Si₀.₄₅B₀.₃₃Al₀.₂₂Ox glass
functional: r2SCAN with HSE06's shift
remark: a learned potential made the glass
computed band gap energy by the Tauc method: 7.097 eV
n (λ = 633 nm): 1.503

Ti₀.₇₃Ta₀.₁₄Zn₀.₁₃Ox glass
functional: r2SCAN with HSE06's shift
remark: a learned potential made the glass
computed band gap energy by the Tauc method: 4.097 eV
n (λ = 633 nm): 2.330

Ge–Te–Se glass (24 at.% Ge, 57 at.% Te and 19 at.% Se)
functional: r2SCAN with HSE06's shift
remark: a learned potential made the glass; this method failed a lab check: Tauc gap, between like materials
computed band gap energy by the Tauc method: 0.830 eV

B₀.₅₈Si₀.₃₅Al₀.₀₇Ox glass
functional: r2SCAN with HSE06's shift
remark: a learned potential made the glass
computed band gap energy by the Tauc method: 7.871 eV
n (λ = 633 nm): 1.457

Al₀.₇₁Hf₀.₁₈Si₀.₁₁Ox glass
functional: r2SCAN with HSE06's shift
remark: a learned potential made the glass
computed band gap energy by the Tauc method: 6.117 eV
n (λ = 633 nm): 1.740

Si-Mg-B-O-N glass (cation ratio Si:Mg:B = 59:27:14, N/(N+O) = 0.54)
functional: r2SCAN with HSE06's shift
remark: a learned potential made the glass
computed band gap energy by the Tauc method: 5.147 eV
n (λ = 633 nm): 1.802

amorphous Ta43Zr28Y24Hf5 oxide
functional: r2SCAN with HSE06's shift
remark: a learned potential made the glass
computed band gap energy by the Tauc method: 4.968 eV
n (λ = 633 nm): 2.091

amorphous Ga38Bi36Te26 oxide
functional: r2SCAN with HSE06's shift
remark: a learned potential made the glass
computed band gap energy by the Tauc method: 3.633 eV
n (λ = 633 nm): 2.138

TaBaOx glass (Ta:Ba = 87:13)
functional: r2SCAN with HSE06's shift
remark: a learned potential made the glass
computed band gap energy by the Tauc method: 4.602 eV
n (λ = 633 nm): 2.084

Ge–Sb–Se glass (29 at.% Ge, 38 at.% Sb and 33 at.% Se)
functional: r2SCAN with HSE06's shift
remark: a learned potential made the glass; this method failed a lab check: Tauc gap, between like materials
computed band gap energy by the Tauc method: 0.525 eV

Ge–Sb–Te glass (14 at.% Ge, 11 at.% Sb and 75 at.% Te)
functional: r2SCAN with HSE06's shift
remark: a learned potential made the glass; this method failed a lab check: Tauc gap, between like materials
computed band gap energy by the Tauc method: 0.559 eV

AlHfOx glass (Al:Hf = 87:13)
functional: r2SCAN with HSE06's shift
remark: a learned potential made the glass
computed band gap energy by the Tauc method: 5.908 eV
n (λ = 633 nm): 1.742

amorphous Si52B37Mg11 oxynitride with 17% N
functional: r2SCAN with HSE06's shift
remark: a learned potential made the glass
computed band gap energy by the Tauc method: 6.037 eV
n (λ = 633 nm): 1.570

B₀.₅₅Si₀.₂₄Y₀.₂₁Ox glass
functional: r2SCAN with HSE06's shift
remark: a learned potential made the glass
computed band gap energy by the Tauc method: 6.783 eV
n (λ = 633 nm): 1.632

amorphous Ge50Se30Te20
functional: r2SCAN with HSE06's shift
remark: a learned potential made the glass; this method failed a lab check: Tauc gap, between like materials
computed band gap energy by the Tauc method: 0.646 eV

Ge–Si–Se glass (32 at.% Ge, 33 at.% Si and 35 at.% Se)
functional: r2SCAN with HSE06's shift
remark: a learned potential made the glass; this method failed a lab check: Tauc gap, between like materials
computed band gap energy by the Tauc method: 0.964 eV